Computed values

ZnGaInO4 [P2/m], Li substituting for Zn complexed with W substituting for In, Ga and Zn ordered in rows, charge 0, spin 1, on the In site with 6 O at a mean 2.19 Å, about C1 symmetry, nucleus: In with 6 O at 2.14 to 2.23 Å, 3.33 Å from the atom with the most spin, mean of 2 alike; DD-PBE0 on HSE06 geometries (remark: sensitive to the k-mesh); quadrupole coupling eQVzz/h of ¹¹⁵In 155 MHz; net spin on the atom (in its Voronoi cell) 0.017 electrons
bixbyite In2O3 [Ia-3], N substituting for O complexed with Ti substituting for In, charge +3, spin 1/2, on the In site with 6 O at a mean 2.19 Å, about C1 symmetry, nucleus: In with 5 O at 2.12 to 2.17 Å and 1 N at 2.52 Å, 2.52 Å from the atom with the most spin; PBEsol on HSE06 geometries; quadrupole coupling eQVzz/h of ¹¹⁵In 175 MHz; net spin on the atom (in its Voronoi cell) 0.012 electrons